Computed values

## Al3P2As in P3m1, +1.6% biaxial strain in the (0001) plane
PBE0@PBE results
computed energy band gap: 2.78 eV

## MoBaS3 in No. 194, +1.6% equibiaxial strain in (11-20)
PW91 results
N(E) within ~0.2 eV of EF: 0.390 states/eV per atom
electron spin polarization in an energy window around EF: 65.78 %
maximum site-projected spin moment: 1.169 Bohr magnetons

## SnSi7Ge8 in No. 115
GLLB-SC results
hole effective mass (harmonic mean over directions): 0.163 m₀

## CuAu-I GaAlAs2, +3% equibiaxial strain in (110)
PBE+D3 results
E_strained − E_unstrained: 13.29 meV per atom
half-trace of the in-plane stress tensor (compression negative): 2.941 GPa

## Ba2ZrSnO6 in P4/mmm, +2.4% biaxial strain in the (110) plane
rigid-ion Morse (force field) results
mean atomic volume: 14.9 Å³/atom

## HfCrTiN3 in Imm2
PBEsol results
mean atomic volume: 9.8 Å³/atom

## CrSi in No. 194
SCAN results
N(E) within ~0.2 eV of EF: 0.311 states/eV per atom
mean Fermi velocity ⟨vF⟩: 2.658 10⁵ m/s
electron spin polarization in an energy window around EF: 54.19 %
maximum site-projected spin moment: 2.346 Bohr magnetons

## Ge2ScInS5 in No. 156
LDA results
formation energy per atom: -0.89 eV/atom

## Ag3Pt in No. 221
r2SCAN results
mean Fermi velocity ⟨vF⟩: 9.489 10⁵ m/s

## Nb2ZrHfN4 in No. 47, +2.25% equibiaxial strain in (100)
PBE results
mean atomic volume: 11.6 Å³/atom

## Hf2SSe3, sheet
r2SCAN results
mean nearest-neighbour (NN) spacing: 2.602 Å
thickness d from the bottommost to the topmost atom: 3.141 Å
lattice parameter a: 6.466 Å
b-axis lattice constant: 7.468 Å
mean distance between the hafnium site and the 6 closest atoms: 2.638 Å

## AlScN2 in No. 166, R-3m site ordering, fraction of unlike pairs = 12%
PBEsol results
mean atomic volume: 9.7 Å³/atom

## chalcopyrite GaAgTe2
LDA results
remark: without LO-TO splitting
highest-frequency Γ mode without LO–TO splitting: 212 cm^-1

## 4H-SiC in P63mc, +3% biaxial strain in the (0001) plane, other dimensions held
HSE06@PBE results
computed lowest direct bandgap: 4.262 eV
measured: unstrained SiC (cubic, F-43m): smallest direct gap = 6.0 eV (300 K)

## MnFe2Pd4Ni5 in P4mm, -1.2% biaxial strain in the (110) plane
PBEsol results
N(E) within ~0.4 eV of EF: 0.847 states/eV per atom
electron spin polarization in an energy window around EF: -41.02 %
maximum site-projected spin moment: 3.472 Bohr magnetons
E_strained − E_unstrained: 4.182 meV per atom
half-trace of the in-plane stress tensor (compression negative): -4.587 GPa

## GeSc2Se2Te2 in I-4m2, +2% biaxial strain in the (001) plane
HSE06 results
computed lowest direct bandgap: 1.308 eV